DFT results

[DFT (PBEsol)] cubic Cu in No. 225, H atom adsorption on the (100) surface, H adsorbed at the step of unreconstructed vicinal (9 -1 1), binding to 2 Cu on the terrace and 2 at the foot of the step, 11.4 Å wide terraces, one H every 7.6 Å along the [011] step direction: height above the unrelaxed step edge = -1.21 Å, offset from the unrelaxed step edge towards the lower terrace = 2.65 Å, shortest H-Cu distance = 1.80 Å